Calculations on rhombohedral YSc2InN4 [R-3m, no. 166] (uniaxial strain ε = -2.4% along [0001]) with GGA-PBEsol yield an effective mass of electrons of 0.39 m0.
With GGA-PBEsol, we obtain for orthorhombic ordered AlAs0.25Sb0.75 [Amm2, no. 38] an effective mass of electrons of 0.11 m0.
With r2SCAN+rVV10, we obtain for T-YTaO4 [I41/a] an effective mass of electrons of 1.87 m0.
Calculations on cubic SrClI [F-43m, no. 216] with GGA-PBEsol yield an effective mass of electrons of 0.62 m0.
Calculations on an atomically thin sheet of Sn2GeSe6 with DFT-LDA yield an effective mass of electrons of 0.29 m0.
With DFT-LDA, we obtain for CdZn4Te5 [I-4m2] an effective mass of electrons of 0.08 m0.
Calculations on ZnPbO2 [P4mm] with GLLB-SC yield an effective mass of electrons of 0.38 m0.
With GGA-PBE, we obtain for monoclinic aluminum tantalate (AlTaO4) [C2/m, no. 12] (-3.6% biaxial strain parallel to (001)) an effective mass of electrons of 1.12 m0.
Calculations on monoclinic GeSi2N4 [Pm, no. 6] (-1.5% biaxial strain parallel to (010)) with GFN1-xTB (tight binding) (remark: doubtful) yield an effective mass of electrons of 0.85 m0.
When BaO (phase not stated) is measured, the electron mass is 0.59 m_e (600 K, Hall mobility). With r²SCAN, we obtain for rock salt barium oxide an effective mass of electrons of 0.50 m0.
With MS2, we obtain for rhombohedral GeSi5C5Sn [R3, no. 146] an effective mass of electrons of 0.36 m0.
With GGA-PBE, we obtain for tetragonal gallium vanadate (GaVO4) [P-421m, no. 113] an effective mass of electrons of 1.04 m0.
Calculations on monoclinic ordered YIn1.5Al0.5N3 [Cm, no. 8] with GGA-PBEsol yield an effective mass of electrons of 0.10 m0.
Calculations on TiSnPt2S8 [C2/m] with GFN1-xTB (tight binding) (remark: doubtful: it relaxed to a cell whose proportions differ from the given one's by over 8%) yield an effective mass of electrons of 0.92 m0.
Calculations on GeSiO4 [P21] with mBJ yield an effective mass of electrons of 0.73 m0.
Calculations on trigonal GeSi5C6 [P31m, no. 157] (-0.5% biaxial strain parallel to (10-10)) with GFN1-xTB (tight binding) yield an effective mass of electrons of 0.51 m0.